r²SCAN predicts that the (110) surface of Ni2ZrSn (space group Fm-3m) (no spin) has a WF of 4.04 eV. r²SCAN gives the (103) surface of YbPt2Si2 (space group I4/mmm) a WF of 4.18 eV. r²SCAN gives rhombohedral TbAlCH(101̄4) surface (space group R3̄m) a WF of 2.37 eV. GGA-PBE predicts that tetragonal TaBaN₂(0 0 1) surface (space group P4/nmm) has a WF of 2.87 eV. r²SCAN gives tetragonal Zr₆AuN₄(0 0 1) surface (space group I4/mmm) a WF of 1.91 eV. GGA-PBE gives the (100) surface of CeS (space group Fm-3m) a WF of 2.34 eV. As measured, CeS (phase not stated) has a work function of 3.66 eV (1500 K, thermionic emission). r²SCAN+rVV10 gives the (110) surface of Hf2ReAu (space group Fm-3m) a WF of 4.36 eV. r²SCAN+rVV10 predicts that tetragonal VZr₂As₂(0 0 1) surface (space group P4/nmm) has a WF of 4.56 eV.